| Compound | Case | Theory | Remark | Transition level above valence band of 4H-SiC (+2/+1) [eV] | Transition level below conduction band of 4H-SiC (+2/+1) [eV] | Transition level above valence band of amorphous SiO2 (+2/+1) [eV] | Transition level below conduction band of amorphous SiO2 (+2/+1) [eV] |
|---|---|---|---|---|---|---|---|
| interstitial C near the interface of nitrided SiO2 on 4H-SiC(11-20) | 0.9 Å into the 4H-SiC from interface 2, bonded to 1 C + 2 Si at charge +2, bonded to 4 Si at charge -2 | DFT-HSE06 | one site in one model; one charge is only metastable; the defect moves or rebonds away from this site; its depth differs with its charge; this method missed its lab check | -0.28 | 3.42 | 2.31 | 5.16 |